{"formula": "the reaction Ru(CH3)* → Ru(CH2)* + H* on Ru(0001)", "xc": "rev-vdW-DF2", "carbon-hydrogen distance in the activated complex (bond being broken) [Å]": 1.55, "transition-state imaginary-mode wavenumber with immobile slab atoms, sign dropped [cm-1]": 894, "q_Bader(ads) at the TS [e]": -0.18, "ΔE_ZPE‡ for the forward reaction [eV]": -0.12}
{"formula": "*C₂H₂ + *O → *CHC + *OH on Pt(111)", "xc": "rev-vdW-DF2", "carbon-hydrogen distance in the activated complex (bond being broken) [Å]": 1.37, "forming H-O bond distance at the TS [Å]": 1.25, "transition-state imaginary-mode wavenumber with immobile slab atoms, sign dropped [cm-1]": 1437, "q_Bader(ads) at the TS [e]": -0.67, "ΔE_ZPE‡ for the forward reaction [eV]": -0.15}
{"formula": "reaction CH3CHCHC* → CH2CHCHC* + H* on Si-terminated ZrSi2(021) (axes c < a < b)", "xc": "rev-vdW-DF2", "carbon-hydrogen distance in the activated complex (bond being broken) [Å]": 1.46, "transition-state imaginary-mode wavenumber with immobile slab atoms, sign dropped [cm-1]": 863, "q_Bader(ads) at the TS [e]": -1.60, "ΔE_ZPE‡ for the forward reaction [eV]": -0.18}
{"formula": "decomposition of chemisorbed or physisorbed CH₃N(CH)CH₂CH₂N(CH₂)CH₃ to surface-bound CH₃N(C)CH₂CH₂N(CH₂)CH₃ and H on Al/Co-terminated CoAl(110)", "xc": "rev-vdW-DF2", "carbon-hydrogen distance in the activated complex (bond being broken) [Å]": 1.43, "transition-state imaginary-mode wavenumber with immobile slab atoms, sign dropped [cm-1]": 489, "q_Bader(ads) at the TS [e]": -0.85, "ΔE_ZPE‡ for the forward reaction [eV]": -0.08}
{"formula": "the reaction CH2NCH2CH2N* → CHNCH2CH2N* + H* on Al/Ni-terminated NiAl(110)", "xc": "rev-vdW-DF2", "carbon-hydrogen distance in the activated complex (bond being broken) [Å]": 1.44, "transition-state imaginary-mode wavenumber with immobile slab atoms, sign dropped [cm-1]": 699, "q_Bader(ads) at the TS [e]": -2.56, "ΔE_ZPE‡ for the forward reaction [eV]": -0.15}
{"formula": "conversion of the ring species cyclo[C(CH₂CH₃)CH₂CH₂CH₂CH₂CH₂]* to cyclo[C(CH₂CH₃)CH₂CH₂CH₂CH₂CH]* with release of H* onto Mo(321)", "xc": "rev-vdW-DF2", "carbon-hydrogen distance in the activated complex (bond being broken) [Å]": 1.48, "transition-state imaginary-mode wavenumber with immobile slab atoms, sign dropped [cm-1]": 795, "q_Bader(ads) at the TS [e]": -0.62, "ΔE_ZPE‡ for the forward reaction [eV]": -0.13}
{"formula": "reaction Cu(hfac)(vtms)* → Cu(CF3C(O)CC(CF3)O)(vtms)* + H* on Al-terminated θ-CuAl2(001) precovered with 5.5 CH3 per nm²", "case": "1.83 nm² cell, hfac: hexafluoroacetylacetonate, vtms: vinyltrimethylsilane, SiC5H12", "xc": "rev-vdW-DF2", "remark": "the surface itself rearranges; the layer rearranges into a higher form than its reference, and a lower one may exist", "carbon-hydrogen distance in the activated complex (bond being broken) [Å]": 1.52, "transition-state imaginary-mode wavenumber with immobile slab atoms, sign dropped [cm-1]": 829, "q_Bader(ads) at the TS [e]": -3.50, "ΔE_ZPE‡ for the forward reaction [eV]": -0.22}
{"formula": "the reaction cyclo[CH2CH2CHCHCH]* → CpH* + H* on Co(0001)", "xc": "rev-vdW-DF2", "carbon-hydrogen distance in the activated complex (bond being broken) [Å]": 1.47, "transition-state imaginary-mode wavenumber with immobile slab atoms, sign dropped [cm-1]": 684, "q_Bader(ads) at the TS [e]": -0.49, "ΔE_ZPE‡ for the forward reaction [eV]": -0.13}
{"formula": "conversion of the ring species cyclo[CH(O)CH₂CH₂CHCHCH₂CH₂CH]* to cyclo[CCH₂CH₂CH(O)CHCH₂CH₂CH]* with release of H* onto Rh(211)", "xc": "rev-vdW-DF2", "carbon-hydrogen distance in the activated complex (bond being broken) [Å]": 1.57, "transition-state imaginary-mode wavenumber with immobile slab atoms, sign dropped [cm-1]": 740, "q_Bader(ads) at the TS [e]": -0.57, "ΔE_ZPE‡ for the forward reaction [eV]": -0.11}
{"formula": "the reaction HCN* → CN* + H* on Si-terminated IrSi(011) (axes b < a < c)", "xc": "rev-vdW-DF2", "carbon-hydrogen distance in the activated complex (bond being broken) [Å]": 1.46, "transition-state imaginary-mode wavenumber with immobile slab atoms, sign dropped [cm-1]": 1113, "q_Bader(ads) at the TS [e]": -0.89, "ΔE_ZPE‡ for the forward reaction [eV]": -0.17}
{"formula": "CH₂CH* → CH₂C* + H* on the Mo/Si-terminated (110) surface of tetragonal MoSi₂", "xc": "rev-vdW-DF2", "carbon-hydrogen distance in the activated complex (bond being broken) [Å]": 1.48, "transition-state imaginary-mode wavenumber with immobile slab atoms, sign dropped [cm-1]": 876, "q_Bader(ads) at the TS [e]": -1.72, "ΔE_ZPE‡ for the forward reaction [eV]": -0.16}
{"formula": "elementary step CH_ads → C_ads + H_ads at the Al-terminated RuAl(100) surface", "xc": "rev-vdW-DF2", "remark": "the barrier may be too low, as DFT didn't follow the whole path", "carbon-hydrogen distance in the activated complex (bond being broken) [Å]": 1.67, "transition-state imaginary-mode wavenumber with immobile slab atoms, sign dropped [cm-1]": 676, "q_Bader(ads) at the TS [e]": -1.93, "ΔE_ZPE‡ for the forward reaction [eV]": -0.09}
{"formula": "Ir(C₂H₅)Cl₂(a) → Ir(C₂H₄)Cl₂(a) + H(a) on the Ir(111) facet", "xc": "rev-vdW-DF2", "remark": "further bonds break past the saddle", "carbon-hydrogen distance in the activated complex (bond being broken) [Å]": 1.34, "transition-state imaginary-mode wavenumber with immobile slab atoms, sign dropped [cm-1]": 160, "q_Bader(ads) at the TS [e]": -0.27, "ΔE_ZPE‡ for the forward reaction [eV]": -0.12}
{"formula": "the reaction Ti(CH3)* → Ti(CH2)* + H* on Al-terminated Al3Ti(110)", "xc": "rev-vdW-DF2", "remark": "the barrier may be too low, as DFT didn't follow the whole path", "carbon-hydrogen distance in the activated complex (bond being broken) [Å]": 1.67, "transition-state imaginary-mode wavenumber with immobile slab atoms, sign dropped [cm-1]": 967, "q_Bader(ads) at the TS [e]": -0.38, "ΔE_ZPE‡ for the forward reaction [eV]": -0.14}
{"formula": "the reaction CH3NH2* → CH2NH2* + H* on Al/Rh-terminated RhAl(110)", "xc": "rev-vdW-DF2", "carbon-hydrogen distance in the activated complex (bond being broken) [Å]": 1.51, "transition-state imaginary-mode wavenumber with immobile slab atoms, sign dropped [cm-1]": 970, "q_Bader(ads) at the TS [e]": -0.23, "ΔE_ZPE‡ for the forward reaction [eV]": -0.17}
{"formula": "the reaction cyclo[CH2CH2CH2CH2CH]* → cyclo[CH2CH2CH2CHCH]* + H* on Ni-terminated δ-Ni2Si(100) (axes b < a < c)", "xc": "rev-vdW-DF2", "carbon-hydrogen distance in the activated complex (bond being broken) [Å]": 1.45, "transition-state imaginary-mode wavenumber with immobile slab atoms, sign dropped [cm-1]": 669, "q_Bader(ads) at the TS [e]": -0.09, "ΔE_ZPE‡ for the forward reaction [eV]": -0.10}
{"formula": "decomposition of chemisorbed or physisorbed HCN to surface-bound CN and H on Co/Si-terminated CoSi(100)", "xc": "rev-vdW-DF2", "carbon-hydrogen distance in the activated complex (bond being broken) [Å]": 1.51, "transition-state imaginary-mode wavenumber with immobile slab atoms, sign dropped [cm-1]": 611, "q_Bader(ads) at the TS [e]": -0.89, "ΔE_ZPE‡ for the forward reaction [eV]": -0.13}
{"formula": "decomposition of chemisorbed or physisorbed CH₃CH to surface-bound CH₃C and H on Co/Si-terminated CoSi₂(110)", "xc": "rev-vdW-DF2", "remark": "a much lower path may exist", "carbon-hydrogen distance in the activated complex (bond being broken) [Å]": 1.63, "transition-state imaginary-mode wavenumber with immobile slab atoms, sign dropped [cm-1]": 604, "q_Bader(ads) at the TS [e]": -1.26, "ΔE_ZPE‡ for the forward reaction [eV]": -0.15}
{"formula": "the reaction CHCCHCC* → CCCHCC* + H* on Sc/Si-terminated ScSi(010) (axes c < a < b)", "xc": "rev-vdW-DF2", "carbon-hydrogen distance in the activated complex (bond being broken) [Å]": 1.80, "transition-state imaginary-mode wavenumber with immobile slab atoms, sign dropped [cm-1]": 672, "q_Bader(ads) at the TS [e]": -2.81, "ΔE_ZPE‡ for the forward reaction [eV]": -0.15}
{"formula": "the reaction CH3CCH3* → CH3CCH2* + H* on N/Ti-terminated TiN(100)", "xc": "rev-vdW-DF2", "carbon-hydrogen distance in the activated complex (bond being broken) [Å]": 1.72, "transition-state imaginary-mode wavenumber with immobile slab atoms, sign dropped [cm-1]": 820, "q_Bader(ads) at the TS [e]": -0.82, "ΔE_ZPE‡ for the forward reaction [eV]": -0.22}
{"formula": "surface reaction CH₃C(CH₂)(CH₃)NH₂(ads) → CH₃C(CH₂)₂NH₂(ads) + H(ads) on the Mo/N-terminated (001) plane of β-Mo₂N", "xc": "rev-vdW-DF2", "carbon-hydrogen distance in the activated complex (bond being broken) [Å]": 1.50, "transition-state imaginary-mode wavenumber with immobile slab atoms, sign dropped [cm-1]": 1058, "q_Bader(ads) at the TS [e]": -0.70, "ΔE_ZPE‡ for the forward reaction [eV]": -0.20}
{"formula": "dissociation of adsorbed Ti(CH₃) into adsorbed Ti(CH₂) and adsorbed H on the Si-terminated (021) surface of C49-TiSi₂ (indexed with a < c < b)", "xc": "rev-vdW-DF2", "remark": "the barrier may be too low, as DFT didn't follow the whole path", "carbon-hydrogen distance in the activated complex (bond being broken) [Å]": 1.55, "transition-state imaginary-mode wavenumber with immobile slab atoms, sign dropped [cm-1]": 991, "q_Bader(ads) at the TS [e]": 0.04, "ΔE_ZPE‡ for the forward reaction [eV]": -0.13}
{"formula": "CH₃CH(CH₃)OH(a) → CH₃CH(CH₂)OH(a) + H(a) on the W(110) facet", "xc": "rev-vdW-DF2", "carbon-hydrogen distance in the activated complex (bond being broken) [Å]": 1.46, "transition-state imaginary-mode wavenumber with immobile slab atoms, sign dropped [cm-1]": 1086, "q_Bader(ads) at the TS [e]": -0.34, "ΔE_ZPE‡ for the forward reaction [eV]": -0.15}
{"formula": "CHCHCCHCHC(a) → CCHCHCCHC(a) + H(a) on the Ni(111) facet", "xc": "rev-vdW-DF2", "carbon-hydrogen distance in the activated complex (bond being broken) [Å]": 1.75, "transition-state imaginary-mode wavenumber with immobile slab atoms, sign dropped [cm-1]": 742, "q_Bader(ads) at the TS [e]": -1.03, "ΔE_ZPE‡ for the forward reaction [eV]": -0.13}
{"formula": "the reaction CH3CHCH2N(CH3)CH3* → CH3N(CH3)CH2CHCH2* + H* on Ni/Si-terminated NiSi(111)", "xc": "rev-vdW-DF2", "carbon-hydrogen distance in the activated complex (bond being broken) [Å]": 1.93, "transition-state imaginary-mode wavenumber with immobile slab atoms, sign dropped [cm-1]": 600, "q_Bader(ads) at the TS [e]": -0.88, "ΔE_ZPE‡ for the forward reaction [eV]": -0.20}